Computed values

DFT (PBEsol) run on trigonal WSiC2 (P3m1), neutral vacancy on the W sublattice (VW), supercell size: 36 atoms, reference: pure elements finished: E_form = 3.2 eV
DFT (r2SCAN) run on Ta2V3Mn (R-3m), neutral V vacancy, 24-atom cell, from the pure elements (remark: doubtful: it includes the strain energy of another functional's geometry) finished: E_form = 3.7 eV
DFT (r2SCAN) run on rock-salt HfC (Fm-3m), neutral B interstitial, 32-atom cell, Hf-rich finished: E_form = 2.9 eV
DFT (PBE) run on trigonal Y3Si2I (P-3m1), neutral H interstitial (H_i), supercell size: 24 atoms, reference: pure elements (remark: doubtful: it includes the strain energy of another functional's geometry) finished: E_form = -0.3 eV